Simulation summary

## TaNbN<sub>2</sub> (Amm2, No. 38)
DFT-LDA results
remark: doubtful: it includes the strain energy of another functional's geometry
ΔE<sub>mix</sub> vs. P63/mmc NbN and P63/mmc TaN: -5.333 meV per atom